First-principles data

When SrV3O8 (space group C2/m) is calculated with r2SCAN+U, the heat of formation is -2.6 eV atom⁻¹.

When stannite-type CuZn2GaSe4 is calculated with r²SCAN, the heat of formation is -0.7 eV atom⁻¹.

We ran r2SCAN+rVV10 on cubic sodium selenoantimonate and found that its heat of formation is -0.9 eV atom⁻¹.

Measurements on Gd2W3O12 (C2/c) find a formation enthalpy of -4607 kJ/mol (298 K). We ran r2SCAN+U on orthorhombic gadolinium tungstate (space group No. 60) and found that its heat of formation is -2.7 eV atom⁻¹.

When monoclinic CaCrTeO6 (space group No. 9) is calculated with r2SCAN+U, the heat of formation is -2.1 eV atom⁻¹.

We ran r2SCAN+rVV10 on hexagonal HfZn3 (space group No. 194) and found that its heat of formation is -0.2 eV atom⁻¹.

We ran r²SCAN on tetragonal Fe5Ga2Si (space group No. 139) and found that its heat of formation is -0.1 eV atom⁻¹.

When orthorhombic MgZnPtO4 (space group No. 74) is calculated with r²SCAN, the heat of formation is -1.6 eV atom⁻¹.

When Ruddlesden-Popper Ba2ZrO4 (space group I4/mmm) is calculated with r2SCANh, the heat of formation is -3.4 eV atom⁻¹.

When Ba3Zn2As4 (space group C2/m) is calculated with r2SCAN+rVV10, the heat of formation is -1.1 eV atom⁻¹.

When GdS2 (space group P21/c) is calculated with r²SCAN, the heat of formation is -2.0 eV atom⁻¹.

When hexagonal Ba2RhAg (space group No. 194) is calculated with vdW-DF3-opt2, the heat of formation is -0.2 eV atom⁻¹.

We ran r²SCAN on tetragonal Sc4AsS3 (space group No. 139) and found that its heat of formation is -2.0 eV atom⁻¹.

We ran r2SCAN+rVV10 on orthorhombic ZnBe2Se3 (space group No. 36) and found that its heat of formation is -0.9 eV atom⁻¹.

When tetragonal VMo4Si3 (space group No. 140) is calculated with r²SCAN, the heat of formation is -0.5 eV atom⁻¹.

When CuAu3 (phase not stated) is measured, the formation enthalpy is -16.1 kJ/mol (298 K). When CuAu3 (space group Pm-3m) is calculated with r²SCAN, the heat of formation is 0.0 eV atom⁻¹.

When monoclinic NiCo3O6 (space group No. 10) is calculated with r²SCAN, the heat of formation is -1.1 eV atom⁻¹.

When monoclinic hafnium trisulfide (space group No. 11) is calculated with HSE06+D3, the heat of formation is -1.4 eV atom⁻¹.

When monoclinic ordered AgInSe1.5S0.5 (space group No. 5) is calculated with r2SCAN+rVV10, the heat of formation is -0.5 eV atom⁻¹.

We ran HSE06 on trigonal SrCa2P2 (space group No. 164) and found that its heat of formation is -1.3 eV atom⁻¹.

We ran r²SCAN on monoclinic CsCu3TiSe4 (space group No. 11) and found that its heat of formation is -0.9 eV atom⁻¹.

When orthorhombic indium titanate (space group No. 62) (no spin) is calculated with r²SCAN, the heat of formation is -2.4 eV atom⁻¹.

When Ti2ZnB2 (space group P-6m2) is calculated with r²SCAN, the heat of formation is -0.7 eV atom⁻¹.

When tetragonal V5Ru2Os (space group No. 139) is calculated with r2SCAN+rVV10, the heat of formation is -0.4 eV atom⁻¹.